DFT results

| crystal | space group | case | functional | lattice thermal conductivity [W/(m K)] | isotopically pure lattice thermal conductivity [W/(m K)] | lattice thermal conductivity in 100 nm grains [W/(m K)] | lattice thermal diffusivity [mm²/s] | isochoric heat capacity [MJ/(m³ K)] | heat capacity weighted anharmonic linewidth percent of frequency |
|---|---|---|---|---|---|---|---|---|---|
| Ca1 Ge1 O4 Zn1 | Cmcm, #63 | at a temperature of 600 K | r2SCAN | 5.6 | 5.6 | 4.5 | 1.9 | 2.99 | 4.2 |